DFT results

| crystal | space group | system | functional | remark | result |
|---|---|---|---|---|---|
| HfZr2N3 | Immm | - | GGA-PBEsol | - | average volume per atom 11.7 Å³ per atom |
| TiSnSe4 | P2/m, monoclinic | 2D sheet, thickness 1 layer | PET-OMat-S (machine-learned potential) | doubtful: it includes the strain energy of another functional's geometry | heat of formation -0.67 eV/atom |
| PdPtGe | P1, triclinic | neutral missing platinum atom (VPt) (site 2 of 3), cell size N_atoms = 27 | r²SCAN | - | density of states N(E) averaged over approximately E_F ± 0.4 eV 0.236 states/eV per atom |
| CdHgSTe | R3m | - | GGA-PBEsol | - | unit cell dimension a 4.366 Å; unit-cell parameter c 21.46 Å |
| CdSnO3 | C2/m | - | SevenNet-l3i5 (machine-learned potential) | - | heat of formation -1.35 eV/atom |
| VFeCoSi | F-43m | - | GGA-PBE | - | unit cell dimension a 5.649 Å |
| Rb4MoSeS3 | R3m | - | GGA-PBE | - | reciprocal of the direction-averaged inverse hole effective mass 2.503 mₑ; maximum site-projected spin moment 1.405 μB; excess enthalpy over a mechanical mixture of P-43m Rb4MoS4 and P-43m Rb4MoSe4 0.290 meV per atom |
| δ′-Ti2N | I41/amd, tetragonal | neutral titanium self-interstitial (Ti_i), supercell of 30 atoms, under titanium-rich conditions | PET-MAD-S 1.6 (machine-learned potential) | - | formation energy 4.46 eV |